{"compound": "Sr2Sc2(B2O5)(BO3)2", "space_group": "P-1", "method": "HSE06 hybrid DFT", "computed min. direct gap [eV]": 6.50}
{"compound": "MgCd3S4", "space_group": "P-43m", "method": "HSE06 hybrid DFT", "computed min. direct gap [eV]": 2.67, "computed electronic band gap Eg with SOC included [eV]": 2.64}